Simulation summary

VSiP (C2/m) was studied in r²SCAN, where its zz component of the P electric-field-gradient tensor in its principal axis system equals 1.09 ×10²¹ V/m² and its asymmetry parameter η of the P EFG tensor equals 0.71.